Calculated properties

[DFT (r2SCAN)] Mg3O4Sr (Cmmm): Debye temperature from elastic wave velocities = 666.0 K